Calculated properties

[r2SCAN meta-GGA] cubic Sn3CaBa4O12 (space group Im-3m): magnetisation = 0.078 T, spin polarisation at Fermi level = -99 %
[r2SCAN meta-GGA] monoclinic Pt2BaS4 (space group P2_1/m): volume = 22.6 Å³ per atom
[HSE06 hybrid DFT] Fe2Al9Si4O24 (space group C2/m): sizes of the largest moments within atomic spheres (Fe) = 3.57 μB, sizes of the largest moments within atomic spheres (O) = 0.16 μB
[r2SCAN meta-GGA] LiSrN (space group P42/mmc): bulk modulus = 58 GPa